We ran TASK on an O vacancy near the interface of amorphous SiO2 on amorphous InGaZnO4 (5.6 Å into the amorphous SiO2 from interface 2) (remark: one site in one model; one charge is only metastable; the same calculation in HSE06 missed its lab check) and found that its (+2/+1) charge transition level above the VBM of amorphous InGaZnO4 is 2.84 eV and its (+1/0) charge transition level above the VBM of amorphous InGaZnO4 is -0.02 eV.
When N substituting for O, with H added, near the a-Al2O3/a-InGaZnO4 interface (within non-crystalline InGaZnO4, 0.6 Å from interface no. 2) is calculated with HSE (remark: one site in one model; the passivant doesn't stay bonded at the defect; includes a wider rearrangement of the stack; an unsure charge correction; this method missed its lab check), the (+6/0) charge transition level above the VBM of amorphous InGaZnO4 is 1.61 eV.